Formula, Symmetry, Method, Formation energy per atom [eV/atom]
Mg2Fe3P, "R-3m, No. 166", DFT (r2SCAN), -0.16
PuBO3, "P21/m, No. 11", r2SCAN+U, -3.21
NaScTe4, P4/nbm, r2SCAN+rVV10, -0.89
Ba2Y2CuPtO8, "Pnma, No. 62", r2SCAN+U, -2.64
KFeUSe3, Cmcm, r2SCAN+rVV10, -1.25
Cs2VSeS2, "C2/m, No. 12", r2SCAN+rVV10, -1.39
BaLaSe2, "P63/mmc, No. 194", r2SCAN+rVV10, -2.28
TaNi3Al2, "P4/mmm, No. 123", DFT (r2SCAN), -0.51
Y4RhInGe4, "C2/m, No. 12", DFT (r2SCAN), -0.95
LaZn2Ga2, "I4/mmm, No. 139", DFT (r2SCAN), -0.59
Li6Co2OF11, "P1, No. 1", r2SCAN+U, -2.61
BaCu2Ga, "Pmmn, No. 59", DFT (r2SCAN), -0.24
LaPtGe, I41md, DFT (r2SCAN), -1.21
C14 TiZn2, "P63/mmc, No. 194", DFT (r2SCAN), -0.29
GdYRh2Ga, Imm2, DFT (r2SCAN), -0.89
Ti4V2In3N3, "C2/c, No. 15", DFT (r2SCAN), -1.05